Task: estimate the r²SCAN result for cubic VW3(110) surface (Fm-3m) (outermost layer VW3, subsurface VW3).
Answer: direction-averaged surface stress (tensile positive) 4.3 N/m

Q: What does r²SCAN give for triclinic SrBi6O4(PO4)4(001) surface (P-1) (outermost layer Bi, subsurface O)?
A: The direction-averaged surface stress (tensile positive) is 0.1 N/m.